First-principles data

1. ordered Mg₀.₅Cd₀.₅Se (I-42d, No. 122): PET-OMAD-S (machine-learned potential) formation energy -0.89 eV per atom
2. TaNb5Mo6 (Immm), +3% biaxial strain in the (100) plane: SevenNet-0 (machine-learned potential) energy relative to the unstrained cell 16.49 meV/atom, mean in-plane stress, positive in tension 5.239 GPa
3. strontium nickel bromide SrNiBr₆ (R-3, No. 148): AM05 computed band gap 0.35 eV
4. silver tin arsenide AgSnAs (R-3m, No. 166): r²SCAN+rVV10 formation energy 0.06 eV per atom
5. carbon disulfide (CS₂) (P4₂/mnm, No. 136), at 0.5 GPa: r²SCAN+D3(BJ) shear modulus (Hill average) 2.70 GPa, Young's modulus (Hill average) 7.35 GPa, elastic constant C11 9.50 GPa, elastic constant C12 8.43 GPa, elastic constant C13 7.52 GPa
6. vanadium platinum sulfide VPt₂S₆ (R-3, No. 148), spins ferromagnetic: DFT (r2SCAN) (remark: doubtful: it includes the strain energy of another functional's geometry) formation energy -0.57 eV per atom
7. Al₄CdP₄Te (R3m, No. 160): PET-OMat-S (machine-learned potential) (remark: without LO-TO splitting) highest zone-center phonon 436 cm⁻¹
8. tungsten manganese aluminum boride WMn₂AlB₄ (Pmmm, No. 47): HSE12s (remark: doubtful; without LO-TO splitting) highest zone-center phonon 867 cm⁻¹
9. ordered Mg₀.₂₅Hg₀.₇₅S (R3m, No. 160), +2% uniaxial strain along [1-100]: MACE-MPA-0 (machine-learned potential) energy relative to the unstrained cell 1.468 meV/atom, uniaxial stress, positive in tension 0.924 GPa
10. neodymium disulfide (NdS₂) (P2₁/c, No. 14): DFT (PBEsol) magnetic moment 1.00 μB per atom
11. Ni-Au-Pd-Ag compound NiAuPd₃Ag (P-6m2, No. 187): DFT (LDA) magnetic moment 0.17 μB per atom
12. MgNb2C (R3m): SevenNet-0 (machine-learned potential) shear modulus (Hill average) 37.21 GPa, Young's modulus (Hill average) 100.4 GPa, elastic constant C11 177.0 GPa, elastic constant C12 81.48 GPa, elastic constant C13 78.32 GPa, elastic constant C33 169.6 GPa